First-principles data

* Immm Ti3B4 (001) covered by I41/amd Sn (101): r²SCAN+rVV10 work of separation per unit area 3.04 J/m², shortest interatomic distance across the interface 2.71 Å, work function difference (film minus the substrate) 0.200 eV
* I4/mmm Bi2O2Se (103) covered by P21/m ZrSe3 (001): r²SCAN+rVV10 work of separation per unit area 0.342 J/m², shortest interatomic distance across the interface 3.22 Å, interface dipole (ID) -0.169 eV